Calculations on Ca5Zn4 in C2/m with r²SCAN yield an average volume per atom of 27.7 Å³ per atom.

Calculations on ZrPdPt in Cmcm with r²SCAN yield an average volume per atom of 17.5 Å³ per atom.

Calculations on triclinic C$_{18}$H$_{20}$MnN$_4$O$_8$ in P-1 with r²SCAN+rVV10 yield an average volume per atom of 9.1 Å³ per atom.

Calculations on monoclinic PtCd$_2$K$_3$O$_6$ in C2/m with r²SCAN yield an average volume per atom of 14.4 Å³ per atom.